First-principles data

Formula	Space group	System	Theory	Remark	Result
PdZr2S4	#227	-	DFT-r2SCAN	-	reflectance dip wavelength 480 nm; reflectivity at the dip 35 %
CaPt2Ga2	#139	-	DFT-r2SCAN	-	visible transmittance T_vis at a film thickness of 10 nm 28 %; width of the photon-energy range with hyperbolic dispersion 0.00 eV; mean imaginary dielectric constant ε₂ due to interband transitions at wavelengths of 800 to 2500 nm 37
Mg2InWO6	#1	-	r2SCAN+U	-	hole effective mass at 15° from the normal to the ac plane 5.3 m_0; hole mass 13° off the a-axis 15 m_0; m_h at 12° to the (001) plane normal 26 m_0
LaCr2AmO6	#26	-	r2SCAN+U shifted to the HSE06 gap	-	direct-transition absorption onset at α = 1 × 10⁴ cm⁻¹ 3.13 eV; theoretical excess of the optical onset over the energy gap 0.04 eV; direct-transition absorption onset at α = 10 × 10⁴ cm⁻¹ 3.25 eV; direct absorption coefficient at 589 nm 0.00 per μm; theoretical maximum power conversion efficiency of a 0.5 μm thick solar cell from direct absorption 3.0 %
LaYIrO6	P-31c	193Ir Mössbauer spectrum	DFT-r2SCAN	-	Ir Mössbauer isomer shift with respect to iridium metal 0.83 mm/s
La3As2Te	Immm	-	r2SCAN+rVV10	-	d_NN(La–As) 3.03 Å; d_NN(La–Te) 3.14 Å
Sr2MgNi3Sn4	#115	-	DFT-r2SCAN	-	⟨V_Bader⟩(Sr) 19.2 Å^3; ⟨V_Bader⟩(Mg) 7.0 Å^3; ⟨V_Bader⟩(Ni) 19.1 Å^3; ⟨V_Bader⟩(Sn) 29.5 Å^3
Ni9RuGa2	P4/mmm	-	DFT-r2SCAN	-	d(log moment)/d(log volume) 1.36; bulk modulus −V(∂P/∂V) 207 GPa
Sc2MnGeC	P4/mmm	-	DFT-r2SCAN	-	reflectivity at 450 nm 46 %; reflectivity at 550 nm 44 %; reflectivity at 633 nm 45 %; reflectivity at 650 nm 46 %
Ta3W	#65	-	DFT-r2SCAN	-	reflectivity at 450 nm 48 %; reflectivity at 550 nm 48 %; reflectivity at 633 nm 49 %; reflectivity at 650 nm 50 %
Cs2RbHgH5	#140	-	DFT-r2SCAN	-	number of electrons in occupied 5p states per Cs atom 6.0; cesium 5p band centre (filled states only, valence band top at zero) -8.37 eV; number of electrons in occupied 4p states per Rb atom 6.0; rubidium 4p band centre (filled states only, valence band top at zero) -11.31 eV; number of electrons in occupied 5d states per Hg atom 9.9; mercury 5d band centre (filled states only, valence band top at zero) -6.41 eV
ZnIn2SnCl6	#1	Mössbauer hyperfine parameters of 119Sn	r2SCAN+rVV10	-	Sn isomer shift δ (vs. CaSnO3 or SnO2) 3.65 mm/s; Sn quadrupole splitting 1.54 mm/s; EFG tensor eigenvalue V_zz for Sn -18.2 ×10²¹ V/m²; EFG asymmetry (Sn) 0.32
CeUZn2Sb2O2	#99	Mössbauer hyperfine parameters of 121Sb	DFT-r2SCAN	-	average Mössbauer isomer shift (IS) referenced to InSb 0.87 mm/s
TiV4Cr	#123	-	DFT-r2SCAN	-	optical dielectric constant (real part, 633 nm) 4.1; imaginary part of the dielectric function at 633 nm 23
Ca7Mg6Si14	P6/mmm	-	DFT-r2SCAN	-	Ca 3d PDOS at E_F (states/eV/Ca atom) 0.17; Si 3p PDOS at E_F (states/eV/Si atom) 0.16
Co5Ga3	#65	-	DFT-r2SCAN	metallic, and in good metals electrons carry most of the heat	bulk-to-shear modulus ratio 2.14; v_l 5.88 km/s; sound velocity v_T (shear mode) 3.16 km/s; average acoustic velocity 3.52 km/s; Debye temp. 464 K; κ_L,min 1.3 W/m-K